Simulation summary

hydroxylated m-HfO2(001), 7.6 OH nm⁻² in bridging sites, recoil ejection of Hf from the surface, kick along the outward normal to the Hf atom, which has 6 Hf-O bonds to the surface and lies 1.70 Å below the highest atom, 1.06 nm² cell at 0 K, one trajectory after a recoil of 12.63 eV, the departing fragment being the kicked atoms with any ligands that hung on them, less any that have broken away
functional: r²SCAN molecular dynamics
remark: may be off, as the trajectory didn't conserve energy well
vertical rise of the escaping fragment at 199.25 fs: 3.51 Å
vertical rise of the escaping fragment at 249.91 fs: 4.01 Å
vertical rise of the escaping fragment at 318.91 fs: 4.50 Å
vertical rise of the escaping fragment at 383.41 fs: 5.01 Å
vertical rise of the escaping fragment at 449.41 fs: 5.51 Å
vertical rise of the escaping fragment at 528.91 fs: 6.00 Å

initially bare α-Al2O3(0001), then modified (O replaced by 2 Cl: 2.9 per nm²), recoil ejection of AlCl from the surface, kick along the outward normal to the group fragment of 1 Al and 1 Cl as a whole, which has 2 Al-O and 2 Al-Cl bonds to the surface and whose Al lies 1.64 Å below the highest atom, 1.37 nm² cell at 0 K, one trajectory after a recoil of 9.496 eV, the departing fragment being the kicked atoms with any ligands that hung on them, less any that have broken away
functional: r²SCAN molecular dynamics
remark: may be off, as the trajectory didn't conserve energy well
vertical rise of the escaping fragment at 104.2 fs: 3.53 Å
vertical rise of the escaping fragment at 127.23 fs: 4.06 Å
vertical rise of the escaping fragment at 149.17 fs: 4.53 Å